1. AlCl3 on α-cristobalite SiO2(101) with 2.4 trimethylsiloxy and 2.4 OH groups per nm², coverage 0.61 per nm², intact: r2SCAN+rVV10 (remark: distant slab atoms move, so it may depend on the cell's size; one of several forms of this termination) E_def(surface) 0.53 eV, deformation energy of the adsorbate 0.42 eV, interaction energy between the deformed adsorbate and the deformed surface -2.54 eV, nonlocal correlation contribution to the adsorption energy (dispersion) -0.52 eV, change in zero-point energy upon adsorption 0.04 eV, highest harmonic vibrational frequency of the adsorbate 562 cm-1